DFT results

At the r2SCAN+rVV10 level, P-3m1 Ta2C(0001) on Pm-3m Cu3Au(111) shows a work of separation of 4.23 J/m², a shortest distance across of 2.58 Å and a contact potential of 0.06 eV.
At the r2SCAN+rVV10 level, VN(100) [Fm-3m] on a Te(10-10) [P3₁21] substrate (remark: this method failed a lab check: work of separation) shows a work of separation of 0.70 J/m².
According to r2SCAN+rVV10, SnTe(100) [Fm-3m] on an AlInN₂(010) [Pmc2₁] [wurtzite (10-10)] substrate has a work of separation of 1.29 J/m², a shortest distance across of 2.12 Å and an interface dipole of 0.43 eV.
At the r2SCAN+rVV10 level, MoP(0001) [P-6m2] on a PdAs₂(111) [Pa-3] substrate shows a work of separation of 4.33 J/m², a shortest distance across of 2.46 Å and a contact potential of -0.65 eV.
At the r2SCAN+rVV10 level, TiAl(110) [P4/mmm] on an Al₂O₃(100) [C2/m] substrate (remark: this method failed a lab check: work of separation) shows a work of separation of 1.12 J/m².
At the r2SCAN+rVV10 level, Al₂O₃(0001) [R-3c] on a SrZn₂As₂(0001) [P-3m1] substrate shows a work of separation of 0.97 J/m², a shortest distance across of 2.05 Å and an interface dipole of -0.20 eV.
At the r2SCAN+rVV10 level, Pb(001) deposited on RuB₂(210) (ruthenium diboride type) shows a work of separation of 1.66 J/m², a work of adhesion (at most twice the metal's surface energy) of 0.93 J/m², a contact angle of 0 degrees and a spacing of 1.56 Å.
At the r2SCAN+rVV10 level, Sc₅Ge₃(0001) [P6₃/mcm] on a Nb₄AlC₃(0001) [P6₃/mmc] substrate shows a work of separation of 3.41 J/m², a shortest distance across of 2.72 Å and a contact potential of -0.33 eV.
According to r2SCAN+rVV10, Nb₃Te(100) [Pm-3n] on a Sb₂Se₃(100) [Pnma] substrate (remark: this method failed a lab check: work of separation) has a work of separation of 2.27 J/m².
According to r2SCAN+rVV10, Nb₃B₂(110) [P4/mbm] on a Tl(10-11) [P6₃/mmc] substrate has a work of separation of 2.19 J/m², a shortest distance across of 2.91 Å and a contact potential of 1.22 eV.
According to r2SCAN+rVV10, W(110) on K-ended KMgF3(001) (cubic perovskite structure) (remark: this method failed a lab check: a work of adhesion's change between two substrates) has a work of separation of 0.30 J/m², a work of adhesion (at most twice the metal's surface energy) of 0.30 J/m² and a contact angle of 158 degrees.
At the r2SCAN+rVV10 level, Sm₂O₂Te(103) [I4/mmm] on an AlInP₂(100) [P-4m2] [zincblende (110)] substrate shows a work of separation of 0.96 J/m², a shortest distance across of 1.83 Å and an interface dipole of -1.63 eV.